Calculations on one impact of a neutral 25 eV Ar atom on chlorinated monoclinic HfO2(-111) (2.3 terminal Cl nm⁻², 6.9 bridging Cl nm⁻²) (incident along the normal, aimed at a point 0.1 Å from the highest Hf atom, on a line that passes 0.10 Å from Hf at the top and 1.27 Å from O 1.5 Å below the top, slab at 0 K) with r²SCAN molecular dynamics (remark: the total energy wasn't well conserved; one trajectory, not a mean) yield a final kinetic energy of the remaining atoms after 546 fs of 5.04 eV, a ΔPE at the last time step (546 fs) of 4.84 eV and an E_diss (damping into the surrounding solid, end of the 546 fs run) of 6.53 eV.